Computed values

Calculations on YTiAl4 in F-43m with DFT-r2SCAN yield a plasma frequency of 2.75 eV, an rms Fermi velocity ⟨v_F²⟩^(1/2) of 4.04 ×10⁵ m/s, a bulk resistivity × electron mean free path of 29.5 ×10⁻¹⁶ Ω m² and a spin polarization of the current of -86 %.
Calculations on Fe3IrPd12 in P4/mmm with DFT-r2SCAN yield a plasma frequency of 4.80 eV, an rms Fermi velocity ⟨v_F²⟩^(1/2) of 4.31 ×10⁵ m/s, a bulk resistivity × electron mean free path of 12.5 ×10⁻¹⁶ Ω m², a minimum plasma frequency of 4.42 eV, a largest principal plasma frequency of 4.98 eV and a best-axis ρλ of 11.4 ×10⁻¹⁶ Ω m².
With DFT-r2SCAN, we obtain for BaZn2Al2 in I4/mmm a plasma frequency of 5.26 eV, an rms Fermi velocity ⟨v_F²⟩^(1/2) of 7.70 ×10⁵ m/s, a bulk resistivity × electron mean free path of 14.2 ×10⁻¹⁶ Ω m², a minimum plasma frequency of 4.30 eV, a largest principal plasma frequency of 5.68 eV and a best-axis ρλ of 12.2 ×10⁻¹⁶ Ω m².
Calculations on SrRh6P4 in P-6m2 with DFT-r2SCAN yield a plasma frequency of 3.01 eV, an rms Fermi velocity ⟨v_F²⟩^(1/2) of 3.25 ×10⁵ m/s, a bulk resistivity × electron mean free path of 18.7 ×10⁻¹⁶ Ω m², a minimum plasma frequency of 2.97 eV, a largest principal plasma frequency of 3.08 eV and a best-axis ρλ of 17.4 ×10⁻¹⁶ Ω m².
Calculations on Nb3Mo13 in Pm-3m with DFT-r2SCAN yield a plasma frequency of 6.79 eV, an rms Fermi velocity ⟨v_F²⟩^(1/2) of 7.75 ×10⁵ m/s and a bulk resistivity × electron mean free path of 9.04 ×10⁻¹⁶ Ω m².
With DFT-r2SCAN, we obtain for HfNb2Mo in Immm a plasma frequency of 5.88 eV, an rms Fermi velocity ⟨v_F²⟩^(1/2) of 4.85 ×10⁵ m/s, a bulk resistivity × electron mean free path of 7.36 ×10⁻¹⁶ Ω m², a minimum plasma frequency of 5.16 eV, a largest principal plasma frequency of 6.83 eV and a best-axis ρλ of 5.25 ×10⁻¹⁶ Ω m².
With DFT-r2SCAN, we obtain for Sr6Au5P in Immm a plasma frequency of 3.06 eV, an rms Fermi velocity ⟨v_F²⟩^(1/2) of 4.53 ×10⁵ m/s, a bulk resistivity × electron mean free path of 25.6 ×10⁻¹⁶ Ω m², a minimum plasma frequency of 2.40 eV, a largest principal plasma frequency of 3.67 eV and a best-axis ρλ of 19.2 ×10⁻¹⁶ Ω m².
With DFT-r2SCAN, we obtain for HoRh2Ge2 in I4/mmm a plasma frequency of 4.14 eV, an rms Fermi velocity ⟨v_F²⟩^(1/2) of 4.74 ×10⁵ m/s, a bulk resistivity × electron mean free path of 16.2 ×10⁻¹⁶ Ω m², a minimum plasma frequency of 3.47 eV, a largest principal plasma frequency of 5.24 eV and a best-axis ρλ of 11.4 ×10⁻¹⁶ Ω m².
With DFT-r2SCAN, we obtain for La2PtIn in Cmcm a plasma frequency of 3.19 eV, an rms Fermi velocity ⟨v_F²⟩^(1/2) of 3.77 ×10⁵ m/s, a bulk resistivity × electron mean free path of 20.3 ×10⁻¹⁶ Ω m², a minimum plasma frequency of 2.53 eV, a largest principal plasma frequency of 3.55 eV and a best-axis ρλ of 16.5 ×10⁻¹⁶ Ω m².
With DFT-r2SCAN, we obtain for SrMgIn in C2/m a plasma frequency of 3.37 eV, an rms Fermi velocity ⟨v_F²⟩^(1/2) of 4.96 ×10⁵ m/s, a bulk resistivity × electron mean free path of 23.2 ×10⁻¹⁶ Ω m², a minimum plasma frequency of 2.63 eV, a largest principal plasma frequency of 3.74 eV and a best-axis ρλ of 19.2 ×10⁻¹⁶ Ω m².
Calculations on Am2PN4 in Pnma with DFT-r2SCAN yield a plasma frequency of 1.13 eV, an rms Fermi velocity ⟨v_F²⟩^(1/2) of 1.07 ×10⁵ m/s, a bulk resistivity × electron mean free path of 44.6 ×10⁻¹⁶ Ω m², a minimum plasma frequency of 0.85 eV, a largest principal plasma frequency of 1.46 eV and a best-axis ρλ of 27.9 ×10⁻¹⁶ Ω m².
With r2SCAN+rVV10, we obtain for Y4IrTe2Se in P2/m a plasma frequency of 2.12 eV, an rms Fermi velocity ⟨v_F²⟩^(1/2) of 2.96 ×10⁵ m/s, a bulk resistivity × electron mean free path of 34.9 ×10⁻¹⁶ Ω m², a minimum plasma frequency of 1.29 eV, a largest principal plasma frequency of 2.50 eV and a best-axis ρλ of 25.4 ×10⁻¹⁶ Ω m².